Compound & Symmetry & Method & Remark & Mean electron mass [electron masses] \\
\hline
Al4AsSb3 & R3m, No. 160 & PBEsol & - & 0.10 \\
Al5PAs4 & R3m, No. 160 & PBEsol & - & 0.32 \\
NaInSTe & Cc, No. 9 & HSE06 & - & 0.25 \\
CsK2Ac3Te6 & C2/m, No. 12 & HISS+SOC & doubtful & 0.47 \\